orthorhombic Pt5RhW2 [Amm2]
functional: DFT (r2SCAN)
density of states at the Fermi level with spin-orbit coupling: 0.35 per eV per atom
binding energy per atom relative to free atoms (SOC included): 6.00 eV atom⁻¹

orthorhombic Cs3Sb2Tl [Ibam], antimony-121 Mössbauer spectra
functional: r2SCAN+rVV10
isomer shift (IS) at the Sb site relative to InSb: -0.04 mm/s
eQV_zz(Sb): 14.40 mm/s
electric field gradient Vzz at Sb: -32.8 ×10²¹ V/m²
EFG asymmetry parameter η at the Sb site: 0.22

orthorhombic Ge4LaPd4Sr2 [Immm]
functional: DFT (r2SCAN)
free-carrier plasma frequency: 3.72 eV
rms Fermi velocity ⟨v_F²⟩^(1/2): 5.01 ×10⁵ m/s
ρλ: 18.7 ×10⁻¹⁶ Ω m²
lowest free-carrier plasma energy: 2.19 eV
Drude plasma energy (maximum over directions): 4.35 eV
resistivity scaling figure of merit ρλ for the best axis: 13.5 ×10⁻¹⁶ Ω m²

hexagonal Ni2SbY [P63/mmc]
functional: DFT (r2SCAN)
density of states at the Fermi level with spin-orbit coupling: 0.48 per eV per atom

hexagonal Hf2P2Pt [P63/mmc]
functional: DFT (r2SCAN)
mean atomic volume: 17.2 Å³ per atom

Ba2TiSe4 [P21/m]
functional: r2SCAN+rVV10
bulk-to-shear modulus ratio: 2.18
longitudinal sound velocity vL: 3.20 km s⁻¹
transverse sound velocity: 1.71 km s⁻¹
average sound velocity: 1.91 km s⁻¹
ΘD: 181 K
minimum lattice thermal conductivity: 0.37 W/mK

trigonal AcO6ScU [P-31c]
functional: DFT (r2SCAN)
U 6d electron count per atom (filled states): 1.7
occupied U 6d band center relative to the valence band maximum: -3.12 eV
U 5f electron count per atom (filled states): 2.4
occupied U 5f band center relative to the valence band maximum: -1.71 eV
O 2p electron count per atom (filled states): 4.7
occupied O 2p band center relative to the valence band maximum: -1.93 eV

rhombohedral CsLaTe2 [R-3m]
functional: r2SCAN shifted to the HSE06 gap+SOC
RI at 589 nm (polarization ⊥ c): 2.76
real part of the refractive index for E ∥ c at 589 nm: 2.54

Fr3InSb2 [Ibam]
functional: r2SCAN+rVV10
enthalpy of formation: -0.55 eV atom⁻¹

Ir4PdIn5 [P4/mmm]
functional: DFT (r2SCAN)
product of resistivity and electron mean free path along the least favourable axis: 15.5 ×10⁻¹⁶ Ω m²

hexagonal La6NiSb2 [P-62m]
functional: r2SCAN+rVV10
first-neighbor distance r(La–Ni): 2.93 Å
first-neighbor distance r(La–Sb): 3.36 Å

orthorhombic Ag2Br2Cl2Zn [Pmn21]
functional: hybrid DFT (HSE06)
calculated bandgap energy: 3.57 eV